Simulation summary

According to r2SCAN ΔSCF on r2SCAN+rVV10 geometries, a surface O atom (bonded to H and Si, and to Ga of the adsorbate; donating an H bond to O; 0.1 Å below the adsorbate-free surface's top heavy atom) beside the adsorbed product of the step O-H* + GaMe3 → O-GaMe2* + CH4 on SiO2(101) (α-cristobalite, single SiOH: 4.9 nm⁻²) (coverage 0.61 per nm²) (remark: its lab check passed, but had no case like this; the product may have lower forms) has an E_B(O 1s) (adsorbate-free surface E_vac = 0, calibrated to one experimental line) of 539.15 eV, an O 1s chemical shift referenced to the substrate's own O 1s line of 1.18 eV, an initial-state component of the O 1s binding energy shift with respect to the substrate line of 1.02 eV and a core-hole screening contribution to the O 1s BE shift relative to the substrate signal of 0.16 eV.
At the PBEsol ΔSCF on r2SCAN+rVV10 geometries level, a surface O atom (bonded to 3 Al; 3.3 Å below the adsorbate-free surface's top heavy atom) beside intact adsorbed CF2 on amorphous Al2O3 bearing 7.2 OH groups per square nanometer (coverage 0.90 per nm²) (remark: its lab check passed, but had no case like this; one small patch, and a learned potential made the glass; the surface is metastable, as it has a lower form; at best metastable, as a reacted form is lower; a bond of the surface opens) shows an E_B(O 1s) (adsorbate-free surface E_vac = 0, calibrated to one experimental line) of 536.95 eV and an O 1s chemical shift referenced to the substrate's own O 1s line of 0.90 eV.
According to PBEsol ΔSCF on r2SCAN+rVV10 geometries, a surface O atom (bonded to 3 Hf, and to Hf of the adsorbate; 1.5 Å below the adsorbate-free surface's top heavy atom) beside the adsorbed product of the step O-HfCl3* + H2O → O-HfCl2(OH)* + HCl (earlier: HfCl4 binds at O-H and loses Cl as HCl) on hydroxylated monoclinic HfO2(-111), with 2.3 terminal OH and 2.3 bridging OH per nm² (coverage 0.76 per nm²) (remark: its lab check passed, but had no case like this; the product may have lower forms) has an E_B(O 1s) (adsorbate-free surface E_vac = 0, calibrated to one experimental line) of 535.27 eV and an O 1s chemical shift referenced to the substrate's own O 1s line of -0.08 eV.